PBEsol ΔSCF on r2SCAN+rVV10 geometries predicts that a surface Cu atom (bonded to 9 Cu, and to O of the adsorbate; 0.1 Å above the adsorbate-free surface's top heavy atom) beside intact adsorbed Co(CO)3(NO) on bare (111)-oriented copper surface (coverage 1.14 × 10¹⁴ cm⁻²) (remark: its lab check passed, but had no case like this) has a Cu 2p3/2 core-level binding energy relative to E_F (calibrated against one experimental peak) of 932.55 eV and a Cu 2p3/2 binding energy shift relative to the substrate peak of -0.26 eV.
r2SCAN ΔSCF on r2SCAN+rVV10 geometries predicts that a surface Cu atom (bonded to O, and to Cl of the adsorbate; 0.7 Å below the adsorbate-free surface's top heavy atom; Cu-O 1.85 Å, Cu-adsorbate Cl 2.10 Å) beside reacted Si(nPr)Cl3 (split into C3H7Cl2Si (on Cu and O) and Cl (on Cu)) on clean Cu2O(111) (coverage 0.81 × 10¹⁴ cm⁻²) (remark: its lab check passed, but had no case like this; another termination may be more stable; the surface is metastable, as it has a lower form; includes a rearrangement of the slab; its calibration, in a metal, may not carry over; other products may be lower; less sure for a transition metal in a compound) has a Cu 2p3/2 binding energy (referenced to the vacuum level of the adsorbate-free surface, calibrated to one measured line) of 937.70 eV.